Computed values

## Al8Co4Sc3 [Fm-3m]
DFT (r2SCAN) results
E_f: -0.5 eV atom⁻¹

## BaO3 [P-42_1m]
r²SCAN+rVV10 results
shear modulus: 40 GPa
E: 101 GPa

## Zr6TaIn3C6Bi2 [P3m1]
r²SCAN+rVV10 results
E_f: -0.7 eV atom⁻¹

## chalcopyrite MgSiSb2
hybrid DFT (HSE06) results
calculated Eg (direct): 1.45 eV

## BeWN2 [P63mc], interstitial H
DFT (r2SCAN) results
volume change on inserting one H atom: 3.2 Å³
change in total magnetization of the cell upon insertion of one H atom: 0.00 μB

## Bi2K [C2/m]
r²SCAN+rVV10 results
average surface energy γ_avg of the Wulff particle: 0.33 J/m²
percentage area of the main crystallographic form in the equilibrium habit: 28 %
Wulff shape flatness: 1.07
elongation of the crystal's equilibrium form: 1.31
Wulff crystal sphericity: 0.90
formation energy at a particle size of 5 nm: -0.214 eV atom⁻¹

## Cu4BiLi2O8 [I4/mmm]
DFT (r2SCAN) results
net magnetic moment μ: 0.0 μ_B/atom

## Nb3Pb2AgO10 [Imm2]
DFT (r2SCAN) results
electron self-trapping energy: 0.01 eV
depth of the electron polaron state below the conduction band minimum: 0.49 eV